1. BP3O6N2 [C2, no. 5]: r²SCAN+rVV10 G-modulus 76 GPa, modulus of elasticity 154 GPa
2. Sc2Sr2Te5 [Immm, no. 71]: r2SCAN volume per atom 31.7 Å³ per atom
3. V2ZrS5 [P-1, no. 2]: r²SCAN+rVV10 density 3.88 g cm⁻³, formation energy ΔEcp relative to the most competing phases 22 meV/atom, cohesive energy Ec 5.34 eV atom⁻¹, electronic density of states at the Fermi level N(EF) 0.16 per eV per atom
4. CrSn3P4 [P21]: the learned potential PET-OMATPES, at its own relaxed structure and not DFT's equilibrium volume predicted by a machine-learned interatomic potential 23.44 Å³ per atom, formation energy from a machine learning potential at its own optimized geometries -0.159 eV atom⁻¹, MLIP energy above competing phases (MLIP-relaxed structures) 55 meV/atom